{"formula": "(121̄)-oriented PdS₂O₇ surface", "sg": "P2₁/c, #14", "case": "top layer a half layer of O, then 2 O, a half layer of O and SO₂, from the bulk band edges", "xc": "r²SCAN", "ionization potential [eV]": 8.0}
{"formula": "CdIn4As4S", "sg": "R3m", "case": "self-trapped electron", "xc": "r2SCAN+rVV10", "remark": "no self-trapped carrier was found", "trapping energy [eV]": 0.00}